Computed values

When GeMnSe4 in C2/m, monoclinic is calculated with r2SCAN+rVV10, the average nearest-neighbor distance at the 3-coordinate Se site is 2.516 Å.

When Se4Sn3 in P21/c, monoclinic is calculated with r2SCAN+rVV10, the average nearest-neighbor distance at the 3-coordinate Se site is 2.788 Å.

We ran DFT (r2SCAN) on Se2Ta in P21/c, monoclinic and found that its average nearest-neighbor distance at the 3-coordinate Se site is 2.597 Å.